Calculated properties

crystal & case & theory & remark & result \\
\hline
amorphous In-Ga oxide (In:Ga = 1:5) & mean spectrum of 8 random O atoms, defect-free, quenched sample 3, 1 eV broadening, energy scale calibrated to ZnO's measured peak & r2SCAN with half a core hole & not checked against measurements; a learned potential made the glass & peak cross-section of the O K-edge absorption (1st of 2 peaks) 1.04 Mb; peak cross-section of the O K-edge absorption (2nd of 2 peaks) 1.03 Mb \\
amorphous InGaZnO4 (cooled at 3 K/ps) & O atom (neighbours Zn at 1.96 Å (which has 5 O), Zn at 2.01 Å (4 O), Zn at 2.09 Å (4 O), In at 2.13 Å (5 O)), defect-free, quenched sample 7, 1 eV broadening, energy scale calibrated to ZnO's measured peak & r2SCAN with half a core hole & not checked against measurements; a learned potential made the glass & peak cross-section of the O K-edge absorption (1st of 4 peaks) 1.33 Mb; peak cross-section of the O K-edge absorption (2nd of 4 peaks) 1.06 Mb; peak cross-section of the O K-edge absorption (3rd of 4 peaks) 0.75 Mb; peak cross-section of the O K-edge absorption (4th of 4 peaks) 0.43 Mb \\
amorphous In-Ga-Zn oxide (In:Ga:Zn = 3:2:1) & O atom (neighbours Ga at 1.86 Å (which has 4 O), Zn at 1.92 Å (4 O), In at 2.15 Å (5 O); 2.91 Å from the defect) at an O vacancy (charge 0; the missing O was bonded to 3 In; nearest metals In at 1.7 Å, In at 2.0 Å, In at 2.3 Å, Ga at 3.0 Å and Ga at 3.5 Å), 1 eV broadening, energy scale calibrated to ZnO's measured peak & LAK with a full core hole on r2SCAN geometries & not checked against measurements; a learned potential made the glass & peak cross-section of the O K-edge absorption (1st of 3 peaks) 1.13 Mb; peak cross-section of the O K-edge absorption (2nd of 3 peaks) 0.48 Mb; peak cross-section of the O K-edge absorption (3rd of 3 peaks) 0.46 Mb \\
amorphous indium zinc oxide with an atomic In:Zn ratio of 1:5 & O atom (of a hydroxyl; neighbours Zn at 1.94 Å (which has 4 O), Zn at 2.03 Å (4 O), Zn at 2.26 Å (4 O); H at 0.983 Å; 0.98 Å from the defect) at interstitial H (charge +1; as a hydroxyl; nearest metals Zn at 2.2 Å, Zn at 2.4 Å, Zn at 2.4 Å, Zn at 2.7 Å and In at 2.7 Å), 1 eV broadening applied, energy calibrant: measured ZnO peak & LAK with a full core hole on r2SCAN geometries & not checked against measurements; a learned potential made the glass; includes a lasting rearrangement of the glass & peak cross-section of the O K-edge absorption (1st of 3 peaks) 1.23 Mb; peak cross-section of the O K-edge absorption (2nd of 3 peaks) 1.24 Mb; peak cross-section of the O K-edge absorption (3rd of 3 peaks) 0.57 Mb \\